Computed values

rock-salt HfN (Fm-3m, no. 225), +1% (001) biaxial strain
functional: WC
electronic density of states near the Fermi level (within about 0.2 eV): 0.299 states/eV per atom
avg. Fermi velocity vF: 10.98 10⁵ m/s

CdZnSn2O6 (R3, no. 146)
functional: DFT (LDA)
effective mass of electrons: 0.16 mₑ

GeSiO4 (P21212, no. 18), +2.4% (100) biaxial strain
functional: GW (G0W0 from PBE)
computed minimum direct band gap: 4.903 eV

ScCrGa2 (P4/mmm, no. 123)
functional: SCAN
remark: not the ground state; doubtful: it includes the strain energy of another functional's geometry
formation energy: -0.28 eV per atom

κ-Ga2O3 (Pna21)
functional: DFT-r2SCAN
remark: doubtful
mh* (harmonic average over directions): 1.822 mₑ

Y2Sc3N5 (R-3m, no. 166), -2% uniaxial strain parallel to [0001]
functional: DFT-PBEsol
average transverse strain: 0.428 %

MgCdZn2O4 (Pm, no. 6)
functional: DFT-r2SCAN
formation energy: -1.83 eV per atom

Al2Ga4P3As3 (P1, no. 1)
functional: PET-MAD-S 1.6+D3(BJ) (machine-learned potential)
average volume per atom: 21.2 Å^3/atom